Simulation summary

Ga3 Ti4 (P6_3/m) by DFT-r2SCAN => interband ε2 (3 eV) 14, interband ε2 (5 eV) 9.8
Ca1 In4 (C2/m) by DFT-r2SCAN => interband ε2 (3 eV) 14, interband ε2 (5 eV) 3.6
FeB-type YPt by DFT-r2SCAN => interband ε2 (3 eV) 15, interband ε2 (5 eV) 7.9
Au1 B5 Pt8 (C2/m) by DFT-r2SCAN => interband ε2 (3 eV) 16, interband ε2 (5 eV) 11
Ti2CrPtN (P4/mmm) by DFT-r2SCAN => interband ε2 (0.5 eV) 32, interband ε2 (0.75 eV) 24, interband ε2 (1 eV) 30, interband ε2 (1.25 eV) 27, interband ε2 (1.5 eV) 22, interband ε2 (2 eV) 20
Al1 Ga2 Ti1 (I-4m2) by DFT-r2SCAN => interband ε2 (0.5 eV) 20, interband ε2 (0.75 eV) 17, interband ε2 (1 eV) 11, interband ε2 (1.25 eV) 12, interband ε2 (1.5 eV) 20, interband ε2 (2 eV) 20
Ag2 La2 Zn3 (C2/m) by DFT-r2SCAN => interband ε2 (3 eV) 7.4, interband ε2 (5 eV) 5.6
Ca1 Mg1 Pt1 (P-62m) by DFT-r2SCAN => interband ε2 (3 eV) 6.8, interband ε2 (5 eV) 4.4
Ag1 Au5 Zn2 (Immm) by DFT-r2SCAN => interband ε2 (0.5 eV) 75, interband ε2 (0.75 eV) 50, interband ε2 (1 eV) 20, interband ε2 (1.25 eV) 12, interband ε2 (1.5 eV) 9.7, interband ε2 (2 eV) 9.9
Au3 Ga4 Mg1 Y2 (P-4m2) by DFT-r2SCAN => interband ε2 (3 eV) 13, interband ε2 (5 eV) 6.4
Al15 Au1 La5 Pt4 (I4mm) by DFT-r2SCAN => interband ε2 (0.5 eV) 52, interband ε2 (0.75 eV) 50, interband ε2 (1 eV) 34, interband ε2 (1.25 eV) 24, interband ε2 (1.5 eV) 27, interband ε2 (2 eV) 20
Au5 Cu4 Ni1 (P4/mmm) by DFT-r2SCAN => interband ε2 (0.5 eV) 69, interband ε2 (0.75 eV) 33, interband ε2 (1 eV) 20, interband ε2 (1.25 eV) 18, interband ε2 (1.5 eV) 13, interband ε2 (2 eV) 10
antiperovskite Sr3PbO by r2SCAN+rVV10 => interband ε2 (0.5 eV) 8.5, interband ε2 (0.75 eV) 7.6, interband ε2 (1 eV) 8.1, interband ε2 (1.25 eV) 8.6, interband ε2 (1.5 eV) 8.9, interband ε2 (2 eV) 9.0
Ag2 Au9 Sb1 (P4/mmm) by DFT-r2SCAN => interband ε2 (0.5 eV) 166, interband ε2 (0.75 eV) 72, interband ε2 (1 eV) 40, interband ε2 (1.25 eV) 23, interband ε2 (1.5 eV) 17, interband ε2 (2 eV) 9.6
Cu5 Pd2 Rh1 (I4/mmm) by DFT-r2SCAN => interband ε2 (3 eV) 11, interband ε2 (5 eV) 5.2
NbPtB (Cmcm) by DFT-r2SCAN => interband ε2 (0.5 eV) 43, interband ε2 (0.75 eV) 38, interband ε2 (1 eV) 35, interband ε2 (1.25 eV) 32, interband ε2 (1.5 eV) 26, interband ε2 (2 eV) 23
Au1 B1 Pd3 (Amm2) by DFT-r2SCAN => interband ε2 (0.5 eV) 53, interband ε2 (0.75 eV) 22, interband ε2 (1 eV) 16, interband ε2 (1.25 eV) 21, interband ε2 (1.5 eV) 19, interband ε2 (2 eV) 13
Ag1 Ga4 (Imma) by DFT-r2SCAN => interband ε2 (0.5 eV) 172, interband ε2 (0.75 eV) 106, interband ε2 (1 eV) 72, interband ε2 (1.25 eV) 57, interband ε2 (1.5 eV) 45, interband ε2 (2 eV) 24
Cu4 Ge4 Hf1 Y2 (Immm) by DFT-r2SCAN => interband ε2 (3 eV) 17, interband ε2 (5 eV) 9.3
Au2TiAl (P4/mmm) by DFT-r2SCAN => interband ε2 (3 eV) 13, interband ε2 (5 eV) 6.1
Pt3 Si4 Zr2 (Cmce) by DFT-r2SCAN => interband ε2 (0.5 eV) 42, interband ε2 (0.75 eV) 32, interband ε2 (1 eV) 28, interband ε2 (1.25 eV) 26, interband ε2 (1.5 eV) 24, interband ε2 (2 eV) 22
MoZn (P21/m) by DFT-r2SCAN => interband ε2 (0.5 eV) 51, interband ε2 (0.75 eV) 46, interband ε2 (1 eV) 35, interband ε2 (1.25 eV) 29, interband ε2 (1.5 eV) 27, interband ε2 (2 eV) 28
O1 Pd1 Sc2 Y1 (P4/mmm) by DFT-r2SCAN => interband ε2 (3 eV) 8.4, interband ε2 (5 eV) 7.3
Mg3 Pd1 Y4 (P4/mmm) by DFT-r2SCAN => interband ε2 (0.5 eV) 65, interband ε2 (0.75 eV) 37, interband ε2 (1 eV) 26, interband ε2 (1.25 eV) 19, interband ε2 (1.5 eV) 17, interband ε2 (2 eV) 13
Ga1 Mg2 Ni3 (R-3m) by DFT-r2SCAN => interband ε2 (0.5 eV) 89, interband ε2 (0.75 eV) 83, interband ε2 (1 eV) 60, interband ε2 (1.25 eV) 37, interband ε2 (1.5 eV) 28, interband ε2 (2 eV) 13
Ag5PTe2S4 (Amm2) by DFT-r2SCAN => interband ε2 (0.5 eV) 16, interband ε2 (0.75 eV) 2.7, interband ε2 (1 eV) 1.3, interband ε2 (1.25 eV) 1.5, interband ε2 (1.5 eV) 4.1, interband ε2 (2 eV) 7.2
S1 Sb2 W1 (C2/m) by DFT-r2SCAN => interband ε2 (0.5 eV) 12, interband ε2 (0.75 eV) 17, interband ε2 (1 eV) 15, interband ε2 (1.25 eV) 8.7, interband ε2 (1.5 eV) 8.1, interband ε2 (2 eV) 12
Ga2 Ir3 Mg1 (P4/mmm) by DFT-r2SCAN => interband ε2 (0.5 eV) 22, interband ε2 (0.75 eV) 20, interband ε2 (1 eV) 15, interband ε2 (1.25 eV) 12, interband ε2 (1.5 eV) 14, interband ε2 (2 eV) 15
Cu5 Ga7 Sr1 (Imm2) by DFT-r2SCAN => interband ε2 (0.5 eV) 90, interband ε2 (0.75 eV) 55, interband ε2 (1 eV) 54, interband ε2 (1.25 eV) 48, interband ε2 (1.5 eV) 45, interband ε2 (2 eV) 31
TiPd2Au6 (C2/m) by DFT-r2SCAN => interband ε2 (0.5 eV) 65, interband ε2 (0.75 eV) 42, interband ε2 (1 eV) 35, interband ε2 (1.25 eV) 32, interband ε2 (1.5 eV) 37, interband ε2 (2 eV) 40
Au4 Cu3 Ni1 (Pmmm) by DFT-r2SCAN => interband ε2 (3 eV) 7.9, interband ε2 (5 eV) 5.1
Mg2Ag8In (Imm2) by DFT-r2SCAN => interband ε2 (0.5 eV) 99, interband ε2 (0.75 eV) 42, interband ε2 (1 eV) 41, interband ε2 (1.25 eV) 25, interband ε2 (1.5 eV) 14, interband ε2 (2 eV) 5.3